First-principles data

[HSE06 hybrid DFT] monoclinic HfO2 (P21/c), Sc on Hf's site next to W on Hf's site, charge 0, spin 1/2, about C1 symmetry, nucleus: O with 1 W at 1.98 Å, 1 Hf at 2.06 Å and 1 Sc at 2.09 Å, 1.98 Å from the atom with the most spin: smallest-magnitude principal value of the ¹⁷O hyperfine tensor = 4.84 MHz, principal component of A(¹⁷O) with the second-largest magnitude = 6.24 MHz, ¹⁷O HFC principal value A_ii (greatest in magnitude) = -8.71 MHz, core-polarisation term of the isotropic ¹⁷O HFCC = 1.53 MHz
[HSE06 hybrid DFT] α-aluminum(III) oxide (R-3c), iridium substitutional on aluminum (IrAl), charge +3, spin 3/2, about C3 symmetry, nucleus: O with 1 Ir at 1.87 Å and 3 Al at 1.93 to 2.12 Å, 1.87 Å from the atom with the most spin, mean of 3 alike: smallest-magnitude principal value of the ¹⁷O hyperfine tensor = 8.59 MHz, principal component of A(¹⁷O) with the second-largest magnitude = -8.65 MHz, ¹⁷O HFC principal value A_ii (greatest in magnitude) = -25.3 MHz, core-polarisation term of the isotropic ¹⁷O HFCC = 13.6 MHz